{"formula": "rock-salt CaSe", "sg": "Fm-3m", "xc": "DFT-r2SCAN", "mean electron effective mass [m_e]": 0.40}
{"formula": "ordered Zr0.5Ti0.5O2", "sg": "P2_1/m", "case": "under 3 GPa", "xc": "DFT (LDA)", "remark": "doubtful: the cell's symmetry or starting geometry may have kept it from a lower structure", "mean electron effective mass [m_e]": 1.07}
{"formula": "fluorite calcium difluoride", "xc": "DFT-r2SCAN", "mean electron effective mass [m_e]": 0.56}
{"formula": "LaYSc2O6", "sg": "Cm", "case": "+2% (001) biaxial strain", "xc": "DFT (LDA)", "mean electron effective mass [m_e]": 1.43}
{"formula": "K4InTaCl12", "sg": "R-3m", "case": "+3% biaxial strain parallel to (0001), zero out-of-plane strain", "xc": "DFT-PBEsol", "remark": "doubtful", "mean electron effective mass [m_e]": 2.16}
{"formula": "ordered Sn0.2Si0.8C", "sg": "R3m", "xc": "GFN1-xTB (tight binding)", "mean electron effective mass [m_e]": 0.62}
{"formula": "ordered Mg0.2Zn0.8O", "sg": "C2/m", "case": "under uniaxial strain of +2.25% in the [001] direction", "xc": "DFT-PBEsol", "mean electron effective mass [m_e]": 0.21}
{"formula": "WSSe", "sg": "P-6m2", "xc": "GFN1-xTB (tight binding)", "mean electron effective mass [m_e]": 0.58}
{"formula": "Sr2ZrSnO6", "sg": "P4/m", "case": "+1% biaxial strain in the (110) plane", "xc": "DFT-PBE", "mean electron effective mass [m_e]": 0.45}
{"formula": "In2GaScN4", "sg": "Pm", "case": "at the lattice parameters of In2GaAlN4", "xc": "rSCAN", "mean electron effective mass [m_e]": 0.22}
{"formula": "lead zirconate titanate 50/50", "sg": "Amm2", "xc": "r²SCAN+rVV10", "remark": "doubtful: the result may have an error that comes from the set-up or the analysis", "mean electron effective mass [m_e]": 0.53}
{"formula": "BeS2", "sg": "Cccm", "case": "+1.5% (001) biaxial strain", "xc": "DFT-PBEsol", "mean electron effective mass [m_e]": 0.29}